Simulation summary

According to HSE, Ba3CaSe4 [Cmmm] (on the lattice of Ba3CaTe4) has a computed band gap Eg of 3.0 eV.